CH3CH2I* → CH3CHI* + H* on Ru(0001) precovered with 9.8 CO/nm², 1.02 nm² surface supercell by rev-vdW-DF2 (remark: this method missed its lab check on clean surfaces' barriers; an adsorbed state may be short-lived; further bonds break past the saddle) => reverse reaction barrier with respect to separately adsorbed products 0.41 eV
the reaction Si2H6* → SiH3SiH2* + H* on Si-terminated NiSi2(111) precovered with 15.6 Ni per nm², 1.15 nm² cell by rev-vdW-DF2 (remark: this method missed its lab check on clean surfaces' barriers; the surface itself rearranges) => reverse reaction barrier with respect to separately adsorbed products 0.33 eV, TS energy vs. gas-phase reactant -2.15 eV
dissociation of adsorbed SiCl4 into adsorbed SiCl3 and Cl on the N-covered, Si-terminated Mo3Si(110) surface (11.8 N nm⁻²), 1.35 nm² surface supercell by RPBE//rev-vdW-DF2 (remark: the surface itself rearranges; the layer rearranges into a higher form than its reference, and a lower one may exist; the layer rearranges into a lower form than its reference; the layer has a lower arrangement that the search missed; counts from the reactant's rearranged layer; may include a further rebuilding of the surface) => reverse reaction barrier with respect to separately adsorbed products 2.19 eV
the reaction WOF* → WF* + O* on Si-terminated tetragonal WSi2(112) precovered with 9.6 O per nm², 1.24 nm² cell by rev-vdW-DF2 (remark: this method missed its lab check on clean surfaces' barriers; the surface itself rearranges; the layer rearranges into a lower form than its reference; an adsorbed state may be short-lived; the layer has a lower arrangement that the search missed; the barrier may be too high, as the path starts above the reactants' lowest state; the saddle has no imaginary mode on a rigid slab; the layer rearranges into a higher form than its reference, and a lower one may exist; the search may have missed a lower arrangement of the layer; may include a further rebuilding of the surface; the barrier may be too low, as DFT didn't follow the whole path) => reverse reaction barrier with respect to separately adsorbed products 2.05 eV
the reaction Ru(acac)2* → Ru(acac)* + acac* on Al-terminated RuAl(100) precovered with 7.4 Al per nm², 1.61 nm² cell, acac: acetylacetonate by RPBE//rev-vdW-DF2 (remark: the surface itself rearranges) => reverse reaction barrier with respect to separately adsorbed products 1.58 eV
SiHCl3* → SiHCl2* + Cl* on CsCl-type RuSi(110), Ru/Si termination, 2.1 C(CH2)3 per nm² precoverage, 0.97 nm² cell, tmm: trimethylenemethane by RPBE//rev-vdW-DF2 => reverse reaction barrier with respect to separately adsorbed products 1.72 eV, TS energy vs. gas-phase reactant 1.38 eV
reaction CH3CH2I* → CH2CH2I* + H* on Rh(111) precovered with 1.3 hfac per nm², 1.57 nm² cell, hfac: hexafluoroacetylacetonate by RPBE//rev-vdW-DF2 (remark: an adsorbed state may be short-lived; further bonds break past the saddle) => reverse reaction barrier with respect to separately adsorbed products 0.63 eV
SiH2I2* → SiHI2* + H* on Ni/Si-terminated NiSi(111) with 1.9 Me-amd per nm², 1.54 nm² cell, Me-amd: N,N'-dimethylacetamidinate by RPBE//rev-vdW-DF2 (remark: the layer rearranges into a higher form than its reference, and a lower one may exist; the search may have missed a lower arrangement of the layer; getting through the layer probably has a higher barrier; only an estimate, as no saddle converged) => reverse reaction barrier with respect to separately adsorbed products 1.94 eV, TS energy vs. gas-phase reactant 0.96 eV
the reaction SiH2I2* → SiH2I* + I* on Ni-terminated δ-Ni2Si(100) (axes b < a < c) precovered with 5.7 CO per nm², 1.05 nm² cell by RPBE//rev-vdW-DF2 (remark: the layer rearranges into a higher form than its reference, and a lower one may exist) => reverse reaction barrier with respect to separately adsorbed products 1.24 eV, TS energy vs. gas-phase reactant 0.54 eV, transition-state energy relative to that on the clean surface, both referenced to the gas phase 1.63 eV
scission of SiH3CH3* into CH3* and SiH3* on Si-terminated MoSi2 (112) in its tetragonal form, precovered with 19.4 Mo atoms per nm², 1.24 nm² surface supercell by rev-vdW-DF2 (remark: this method missed its lab check on clean surfaces' barriers; the surface itself rearranges; the layer rearranges into a lower form than its reference; an adsorbed state may be short-lived) => reverse reaction barrier with respect to separately adsorbed products 1.73 eV
the reaction RhF5* → RhF4* + F* on Si-terminated MnP-type RhSi(011) (axes b < a < c) precovered with 7.6 F per nm², 1.58 nm² cell by optB88-vdW//rev-vdW-DF2 (remark: the same calculation in rev-vdW-DF2 missed its lab check on clean surfaces' barriers; the surface itself rearranges; an adsorbed state may be short-lived; the layer rearranges into a higher form than its reference, and a lower one may exist; the search may have missed a lower arrangement of the layer) => reverse reaction barrier with respect to separately adsorbed products 3.48 eV
surface reaction CH4(ads) → CH3(ads) + H(ads) on Al/Co-terminated CoAl(110) initially covered with AlCl at 4.4 per nm², 0.91 nm² surface supercell by optB88-vdW//rev-vdW-DF2 (remark: the same calculation in rev-vdW-DF2 missed its lab check on clean surfaces' barriers) => reverse reaction barrier with respect to separately adsorbed products 0.83 eV, TS energy vs. gas-phase reactant 0.45 eV, transition-state energy relative to that on the clean surface, both referenced to the gas phase -0.11 eV